First-principles data

1. CaGa4O7 [C2/c], point defect V(Ga)^× (site 1 of 2), 24 atoms/cell: PBE0@PBE (remark: doubtful) calculated largest Eg near the Fermi energy 2.153 eV
2. LaBi2GaBr3 [P4/mmm]: PBEsol calculated energy gap 0.00 eV
3. zinc oxide (ZnO) [F-43m], point defect H(i)^×, O-rich environment, 32 atoms per supercell: PBE (remark: doubtful) energy of formation 0.98 eV
4. GaAl4N5 [R3m], point defect In(Ga), sublattice concentration 1/4: PBEsol cell parameter a 3.129 Å, length of lattice vector c 38.37 Å, mean dopant–neighbour distance over the 4 closest atoms 2.081 Å, relative change in volume per atom 1.731 %